{"compound": "Ba2ZnWO6", "space_group": "Fm-3m", "system": "gap: HSE06", "method": "the Bethe-Salpeter equation (on r2SCAN's bands)", "binding energy of the lowest singlet exciton by the Bethe-Salpeter equation [eV]": 1.036, "height of the first bright exciton above the lowest singlet [meV]": 390, "total oscillator strength of the first bright exciton [per nm³]": 2.05, "best-polarised oscillator strength of the first bright exciton [per nm³]": 2.0, "height of the lowest singlet exciton above the lowest triplet [meV]": 369.1}
{"compound": "AlSbTe", "space_group": "I-4m2", "method": "the Bethe-Salpeter equation (on r2SCAN's bands)", "binding energy of the lowest singlet exciton by the Bethe-Salpeter equation [eV]": 0.527, "separation of the lowest singlet from the first that isn't dark [meV]": 0.000, "height of the lowest singlet exciton above the lowest triplet [meV]": 291.9}
{"compound": "(H3O)2NaAl3F12", "space_group": "R-3m, rhombohedral", "system": "gap: G0W0", "method": "the Bethe-Salpeter equation (on r2SCAN's bands)", "binding energy of the lowest singlet exciton by the Bethe-Salpeter equation [eV]": 1.953, "height of the first bright exciton above the lowest singlet [meV]": 134, "separation of the lowest singlet from the first that isn't dark [meV]": 134, "total oscillator strength of the first bright exciton [per nm³]": 0.85, "best-polarised oscillator strength of the first bright exciton [per nm³]": 2.5, "height of the lowest singlet exciton above the lowest triplet [meV]": 356.7}
{"compound": "SrTaO2N", "space_group": "Pmc21, orthorhombic", "method": "the Bethe-Salpeter equation (on r2SCAN's bands)", "binding energy of the lowest singlet exciton by the Bethe-Salpeter equation [eV]": 0.207, "separation of the lowest singlet from the first that isn't dark [meV]": 183}
{"compound": "CdB2O4", "space_group": "P21/c, monoclinic", "method": "the Bethe-Salpeter equation (on r2SCAN's bands)", "binding energy of the lowest singlet exciton by the Bethe-Salpeter equation [eV]": 0.705, "height of the first bright exciton above the lowest singlet [meV]": 455, "separation of the lowest singlet from the first that isn't dark [meV]": 455, "total oscillator strength of the first bright exciton [per nm³]": 0.98, "best-polarised oscillator strength of the first bright exciton [per nm³]": 2.9, "height of the lowest singlet exciton above the lowest triplet [meV]": 124.2}
{"compound": "ferroelectric NaNO2", "method": "the Bethe-Salpeter equation (on r2SCAN's bands)", "binding energy of the lowest singlet exciton by the Bethe-Salpeter equation [eV]": 4.596, "height of the first bright exciton above the lowest singlet [meV]": 2966, "total oscillator strength of the first bright exciton [per nm³]": 0.21, "best-polarised oscillator strength of the first bright exciton [per nm³]": 0.6, "height of the lowest singlet exciton above the lowest triplet [meV]": 1094.1}
{"compound": "B2C", "space_group": "P4/mbm, tetragonal", "method": "the Bethe-Salpeter equation (on r2SCAN's bands)", "binding energy of the lowest singlet exciton by the Bethe-Salpeter equation [eV]": 0.227, "height of the first bright exciton above the lowest singlet [meV]": 12, "separation of the lowest singlet from the first that isn't dark [meV]": 12, "total oscillator strength of the first bright exciton [per nm³]": 0.27, "best-polarised oscillator strength of the first bright exciton [per nm³]": 0.8}
{"compound": "Ca2Mg2TiSiO8", "space_group": "Pmn21, orthorhombic", "method": "the Bethe-Salpeter equation (on r2SCAN's bands)", "binding energy of the lowest singlet exciton by the Bethe-Salpeter equation [eV]": 2.218, "height of the first bright exciton above the lowest singlet [meV]": 262, "separation of the lowest singlet from the first that isn't dark [meV]": 0.000, "total oscillator strength of the first bright exciton [per nm³]": 0.12, "best-polarised oscillator strength of the first bright exciton [per nm³]": 0.4, "height of the lowest singlet exciton above the lowest triplet [meV]": 311.9}